First-principles data

Within PET-OMAD-S (machine-learned potential), Zn₄MgO₅ in C2/m, #12 (ε = +2.25% along [001], all other strain components zero) is found to have an energy relative to the unstrained cell of 4.350 meV/atom and a uniaxial stress, positive in tension of 6.352 GPa. SnCuNi₂ in R3m, #160 ((0001) in-plane biaxial strain of +1%) was studied in SevenNet-0 (machine-learned potential), where its energy relative to the unstrained cell equals 1.241 meV/atom and its mean in-plane stress, positive in tension equals 1.544 GPa.